Calculated properties

rev-vdW-DF2 run on conversion of surface-bound cyclo[C(O)CCH2CHCHCHCHCH] to cyclo[C(O)CCH2CHCHCCHCH] by O adatoms, with OH* as co-product, on Rh(100) (remark: a lower path, on which other bonds change too, may exist) finished: C–H distance in the transition state, breaking bond = 1.61 angstrom, TS H···O distance (bond formation) = 1.12 angstrom, imaginary frequency of the transition state (magnitude, rigid slab) = 724 cm^-1, net Bader charge on the adsorbate in the activated complex = -1.34 e, ZPE difference between transition state and initial state = -0.16 eV
RPBE on r²SCAN geometries run on cobalt disilicide (CoSi2) [Fm-3m, No. 225], K diffusion via vacancies, substitutional on the Si site, paired with V_Si (remark: the same calculation in r2SCAN missed its lab check; an upper bound) finished: E_a for diffusion at constant c_v = -0.53 eV
r²SCAN+rVV10 run on MgZnSe2 [P-4m2], As on Se's site, an ordered alloy (remark: the spin is unsure) finished: no. of unpaired e⁻ (charge +4) = 1, no. of unpaired e⁻ (charge +2) = 1, no. of unpaired e⁻ (charge 0) = 1, no. of unpaired e⁻ (charge -1) = 0.0, As site-projected magnetic moment inside the PAW augmentation sphere, defect charge +4 = 0.34 Bohr magnetons, As site-projected magnetic moment inside the PAW augmentation sphere, defect charge +2 = 0.33 Bohr magnetons
HSE06 ΔSCF on r²SCAN+rVV10 geometries run on hydroxylated hexagonal La2O3(0001), with 10.0 OH per nm², surface O atom (bonded to H and 2 La, and to C of the adsorbate; 0.3 Å above the adsorbate-free surface's top heavy atom) beside intact adsorbed acetic acid, coverage 0.83 per nm² (remark: its lab check passed, but had no case like this; one of several forms of this termination; the surface is metastable, as it has a lower form; at best metastable, as a reacted form is lower; a bond of the surface opens; a little less sure, as it converged slowly) finished: O 1s core ionization energy (relative to the vacuum level of the surface with no adsorbate, calibrated using one experimental peak) = 536.11 eV
HSE06 run on monoclinic HfO2 [P21/c], Ti on Hf's site next to interstitial Li, charge 0, spin 1/2, about C1 symmetry, nucleus: O with 2 Hf at 2.04 to 2.12 Å, 1 Li at 2.10 Å and 1 Ti at 2.12 Å, 2.12 Å from the atom with the most spin finished: Fermi contact hyperfine coupling a_iso of ¹⁷O = 2.28 MHz, ¹⁷O dipolar hyperfine coupling T (A∥ = a_iso + 2T) = -2.55 MHz, e²qQ/h for ¹⁷O = -1.38 MHz, EFG asymmetry parameter η = 0.36, net unpaired spin inside the atomic Voronoi polyhedron = 0.017 electrons, integrated p spin density inside the atomic PAW sphere = 0.004 electrons
transition-state theory with Eckart tunneling on CCSD(T)//ωB97X-D3(BJ) run on exchange reaction AlH(CH3)Cl(g) + SiH4(g) → AlH2Cl(g) + SiH3CH3(g) (remark: not checked against measurements) finished: log10 of the bimolecular rate constant in cm³/(molecule·s) at 100 °C (high-pressure limit) = -29.3, log10 of the bimolecular rate constant in cm³/(molecule·s) at 200 °C (high-pressure limit) = -26.0, log10 of the bimolecular rate constant in cm³/(molecule·s) at 300 °C (high-pressure limit) = -23.9, log10 of the bimolecular rate constant in cm³/(molecule·s) at 400 °C (high-pressure limit) = -22.3
ωB97M-V/SMD//B3LYP-D4 run on the aqueous oxidation of the Zn-S bond of Zn(OH)(H2O)2-SH (a cluster model of ZnS) by Br2, 3 further explicit waters, etchant at 1 mol/L, multistep oxidation (remark: this method missed its lab check; includes the metal's uptake of water; the metal may hold too few waters) finished: G_rel of the product complex (25 °C, reference: infinitely separated reactants) = -126.3 kJ/mol
ωB97M-V/SMD//B3LYP-D4 run on Cd–Te bond oxidation in Cd(OH)(H2O)2-TeH (CdTe cluster model) by aqueous Br2, extra explicit H2O: 3, etchant: 1 mol/L, reaction type: multistep oxidation (remark: this method missed its lab check; no saddle was found, so a constrained structure stands in for it; a structure keeps a stray imaginary mode; includes the metal's uptake of water; the metal may hold too few waters) finished: electronic energy of transition state 1 (tellurium–bromine bond formation) referenced to the infinitely separated reactants = -64.8 kJ/mol, TS2 electronic energy referenced to the free reactants (Br-Br bond-breaking step) = -174.9 kJ/mol, electronic energy of the third transition state (formation of the Te–Br bond) with respect to the isolated reactants = -199.7 kJ/mol
optB86b-vdW on r²SCAN geometries run on zirconium disilicide (ZrSi2) [Cmcm, No. 63], vanadium-on-Zr substitution (remark: not checked against measurements) finished: dissolution energy of V with elemental bulk V and Zr as reference states = 1.92 eV
binary-encounter-Bethe (BEB) theory on G0W0 levels//ωB97X-D3(BJ) run on gaseous BH3(py), name: trihydrido(pyridine)boron (remark: not checked against measurements) finished: electron-impact ionisation rate coefficient for Maxwellian electrons at kT = 2 eV = 4.1e-16 m³/s, electron-impact ionisation rate coefficient for Maxwellian electrons at kT = 3 eV = 3.4e-15 m³/s, electron-impact ionisation rate coefficient for Maxwellian electrons at kT = 5 eV = 2.2e-14 m³/s, electron-impact ionisation rate coefficient for Maxwellian electrons at kT = 10 eV = 1.1e-13 m³/s
LAK on r²SCAN geometries run on amorphous Ga2O3, O atom (bonded to 3 Ga at 1.87 to 1.95 Å), defect-free, quenched sample 7 (remark: such values missed their lab check; a learned potential made the glass) finished: ¹⁷O quadrupole coupling C_Q (eQV_zz/h) = 5.18 MHz
PBE0-D3(BJ)/SMD//B3LYP-D4 run on splitting of the silicon model compound Si(SiH3)F2-SiH3 at the Si-Si bond by the HF2⁻ anion in water, no extra explicit H2O, [etchant] = 1 M, associative mechanism (remark: this method missed its lab check; no saddle was found, so a constrained structure stands in for it; in ωB97M-V/SMD it lies below a neighboring minimum, so is no barrier from that side; with so few waters the separated reactants lie too high, so the etchant seems too reactive) finished: Gibbs free energy of the first transition state (Si-F bond formation) relative to the separated reactants at 25 °C = 24.5 kJ/mol